DFT results

Task: estimate the r2SCAN+rVV10 result for Se substituting for As in Sc2AsSb (P4/mmm) (1 in 8).
Answer: density of states within about 0.4 eV of the Fermi level 0.173 states/eV per atom